With DFT-PBE, we obtain for NaAgO in P4/nmm, tetragonal (remark: doubtful: it includes the strain energy of another functional's geometry) a configurational energy (F-43m ordering taken as zero) of -24.63 meV atom⁻¹.
Calculations on TiSiO4 in P4122, tetragonal with DFT-PBE yield a configurational energy (F-43m ordering taken as zero) of 16.53 meV atom⁻¹ and a highest Γ-point phonon frequency of the simulation cell of 1132 cm^-1.
With DFT-r2SCAN, we obtain for NaBaZrBiO6 in P42/mmc a configurational energy (F-43m ordering taken as zero) of 1.160 meV atom⁻¹.
With PET-OMat-S (machine-learned potential), we obtain for LiZnN in P42/mmc a configurational energy (F-43m ordering taken as zero) of 105.4 meV atom⁻¹.